First-principles data

Compound, Symmetry, Functional, ΔE_f [eV/atom]
ordered PbHg3Se2Te1.5S0.5, "Fmm2, orthorhombic", hybrid DFT (HSE06), -0.28
WCu6Al5, "Cmmm, orthorhombic", DFT (r2SCAN), -0.08
TiSSe, "I212121, orthorhombic", optB88-vdW, -1.09
MgFeIrSn, "F-43m, cubic", optB88-vdW, -0.01